Within LDA on r2SCAN+rVV10 geometries, a free-standing (101) film of 6 cation layers cut from tetragonal (P42/nmc) ZrO2 (indexed on a 3.6 × 3.6 × 5.2 Å cell, with 2 H2O taken up on each face, doped with 2 Gd for Zr and 1 O vacancy per 45 Å² cell, dopants in the outermost cation layer) (remark: the same calculation in r2SCAN+rVV10 missed its lab check) is found to have a ΔE_seg with respect to the film centre (negative favours segregation) of -0.578 eV per Gd.

Within HSE, the Al–Ca complex (Al_Ga–Ca_Ga) in monoclinic Ga₂O₃ (charge +1, spin 1, on the Ga site with 6 O at a mean 2.00 Å and the Ga site with 6 O at a mean 2.00 Å, about C1 symmetry, nucleus: Ga with 6 O at 1.93 to 2.07 Å, 2.07 Å from the atom with the most spin) (remark: the isotropic part lacks core polarization) is found to have an isotropic hf interaction constant a of ⁶⁹Ga of -21.9 MHz and a Ga-69 dipolar hyperfine constant A_dip (A∥ = A_iso + 2A_dip) of -0.29 MHz.

The reaction 1/2 F2(g) → F(surface) on initially bare HfN(100), after adsorbing 7.4 F per nm² (0.81 nm² cell) was studied in RPBE//r2SCAN+rVV10 (remark: not checked against measurements; r2SCAN+rVV10's magnetism here may be an artefact), where its integral reaction energy at this coverage, averaged from zero coverage equals -4.75 eV and its mean reaction energy between 4.9 nm⁻² and this coverage equals -4.40 eV.

Within transition-state theory on HSE06-D3(BJ)//r2SCAN+rVV10 with a CCSD(T) cluster correction, the reaction SiH3Cl(g) → SiH2Cl* + H* (dissociative adsorption) at the two atoms of the upper terrace's last dimer (bare Si and bare Si) on otherwise H-covered Si(001)-(2×1) with SB steps (rebonded) (4.73 nm² supercell) (remark: r2SCAN+rVV10 missed its lab check on barriers) is found to have a log10 r (r in s⁻¹ per free site), from the gas phase at 1 Torr and 400 °C of 0.0, a log10 r (r in s⁻¹ per free site), from the gas phase at 1 Torr and 600 °C of 0.4, a log10 r (r in s⁻¹ per free site), from the gas phase at 1 Torr and 800 °C of 0.8, a log10 r (r in s⁻¹ per free site), from the gas phase at 1 Torr and 1000 °C of 1.0, a log10 k_ads→TS (k in s⁻¹) at 400 °C of 7.1 and a log10 k_ads→TS (k in s⁻¹) at 600 °C of 8.0.

The recoil ejection of F from the surface of fluorinated bixbyite-type In₂O₃(111) with a bridging F density of 3.4 nm⁻² (individual trajectory of fluorine recoiling perpendicularly outward from the very top of the slab, initial kinetic energy 5.29 eV, 2 F–In bonds to the surface, 0 K, 1.78 nm² cell) was studied in r2SCAN molecular dynamics (remark: the fragment may still share charge with the slab where its flight was stopped), where its ΔE_pot(t = 7.51 fs) equals 0.69 eV, its ΔE_pot(t = 15.91 fs) equals 1.89 eV, its ΔE_pot(t = 24.12 fs) equals 2.77 eV, its ΔE_pot(t = 35.95 fs) equals 3.50 eV, its ΔE_pot(t = 50 fs) equals 3.84 eV and its ΔE_pot(t = 63.13 fs) equals 3.91 eV.

SiCl₂CH₂CHCH₂* → CH₂CHCH₂* + SiCl₂* on the Ni/Si-terminated NiSi(010) surface (b < a < c) was studied in harmonic transition-state theory on rev-vdW-DF2 (remark: this method missed its lab check on barriers; the saddle has no imaginary mode on a rigid slab), where its log10 of the forward rate constant in s⁻¹ at 200 °C equals 1.4, its log10 of the forward rate constant in s⁻¹ at 300 °C equals 3.3, its log10 of the forward rate constant in s⁻¹ at 400 °C equals 4.7 and its common logarithm of the rate constant of the back reaction in s⁻¹ per site, at 300 °C and unit coverages equals 4.1.

Within B2GP-PLYP-D3(BJ)//ωB97X-D3(BJ), the gas-phase dissociative ionization e⁻ + Cu(acac)(NMe3) → Cu(acac)⁺ + NMe3 + 2 e⁻ (acac: acetylacetonato) (remark: not checked against measurements; the double hybrid and the other functionals disagree) is found to have a reaction threshold energy from thermochemistry at 0 K of 9.80 eV.

Within rev-vdW-DF2 with spin-orbit coupling, a bilayer of GaSe-type Ga2SSe (Se-Ga-Ga-S from the bottom) on GaSe in AbbA CbbC stacking (sites lettered from the bottom, anions in capitals, strained to a common lattice) (remark: not checked against measurements) is found to have a highest valence-band energy minus the top-side vacuum energy, at 0.17 of the way from the Γ point to the K point of -5.948 eV, a layer 1 contribution to the VBM (layers counted from the bottom) of 47 %, a layer 2 contribution to the VBM (layers counted from the bottom) of 53 %, an energy of the conduction band bottom at the zone centre with the top-side vacuum level set to zero of -4.508 eV, a layer 1 character of the conduction-band minimum (bottom layer = 1) of 31 % and a layer 2 character of the conduction-band minimum (bottom layer = 1) of 69 %.

Si₃H₈* → SiH₃SiH₂SiH₂* + H* on Si-terminated IrSi(011) (b < a < c) with 7.6 Si nm⁻² preadsorbed (supercell area of 1.57 nm²) was studied in harmonic transition-state theory on RPBE//rev-vdW-DF2, where its common logarithm of the rate constant of the back reaction in s⁻¹ per site, at 300 °C and unit coverages equals 2.0 and its reactive sticking coefficient at 300 °C (log10) equals -11.3.

Within PBEsol on HSE06 geometries, interstitial H (charge -1; 4.7 Å into the amorphous SiO2 from the interface; nearest its centre are H at 0.0 Å, Si at 1.5 Å and O at 2.2 Å) in a stack of m-phase HfO₂(001) on an amorphous SiO₂ layer (remark: atoms' shifts narrowly missed their lab check; one small model of the interface) is found to have a defect-induced O 1s BE shift without final-state effects (one atom 2.8 Å from the defect center, higher signed value of the 2 site types there) of -1.42 eV, an initial-state Si 2p XPS shift produced by the defect at a single atomic site 2.8 Å from its center of -0.41 eV, an initial-state O 1s XPS shift produced by the defect at a single atomic site 2.9 Å from its center of -0.72 eV, an initial-state Si 2p XPS shift produced by the defect at a single atomic site 2.9 Å from its center of -1.38 eV, an initial-state O 1s XPS shift produced by the defect at a single atomic site 3.1 Å from its center of -0.35 eV and an initial-state O 1s XPS shift produced by the defect at a single atomic site 3.3 Å from its center of -0.36 eV.

A C atom (in C2H5Zn; bonded to 3 H and C, and to Cu of the surface) of reacted ZnEt2 (split into C2H5Zn (on Cu and O) and C2H5O (with O from the slab, with no bond to the surface)) on pristine Cu₂O(111) (coverage = 0.81/nm2) was studied in r2SCAN on r2SCAN+rVV10 geometries (remark: another termination may be more stable; the surface is metastable, as it has a lower form; includes a rearrangement of the slab; other products may be lower), where its ground-state Bader charge of C equals -0.09 e, its Bader charge on core-ionised C, counting the hole's positive charge equals -1.09 e and its gain in QTAIM electron population of the adsorbate due to the core hole (exaggerates the charge transfer) equals 0.27.

The removal of one surface atom as GeF(g) on Ge(100) 2×1 with each dimer OH-capped on one atom and H-capped on the other, the OH-capped atoms all on the same side of the row, and 0.8 F per nm² substituted for OH (1.28 nm² supercell) was studied in RPBE//r2SCAN+rVV10 (remark: not checked against measurements; an upper bound), where its minimum removal energy over the sites sampled, any ligands coming from the surface equals 3.66 eV.